Simulation summary

Q: What does AM05 give for the (112̄0) surface plane of MgTi₂C (R3̄m) (9.2 Å thick layer)?
A: The N(E) within ~0.2 eV of E_F is 0.846 states/eV per atom.

Q: What does PET-OMat-S (machine-learned potential) give for MgSc₄Al₅ (P4/mmm)?
A: The bulk elastic modulus is 69 GPa.

Task: estimate the HSE result for S-site N (next to 3 In and 1 Rh) in RhIn₂S₄ (Imma) (1/16 substitution).
Answer: substitution energy E_sub 1.78 eV

Task: estimate the MGGAC result for a neutral Fe vacancy in Be₁₂Fe (I4/mmm) (52-atom supercell).
Answer: N(E) within ~0.4 eV of E_F 0.161 states/eV per atom